Calculated properties

According to DFT (LDA), L10 PdAu [P4/mmm, tetragonal] has a mixing energy relative to Pd and Au in the Fm-3m structure of -59.61 meV/atom.